- C12H36Cl3CrO6S6 [R-3]: r²SCAN+rVV10 mean atoms-in-molecules (AIM) charge on Cr 1.92 e, mean atoms-in-molecules (AIM) charge on H 0.11 e, mean atoms-in-molecules (AIM) charge on C -0.23 e, mean atoms-in-molecules (AIM) charge on O -1.29 e, mean atoms-in-molecules (AIM) charge on S 1.20 e, mean atoms-in-molecules (AIM) charge on Cl -0.81 e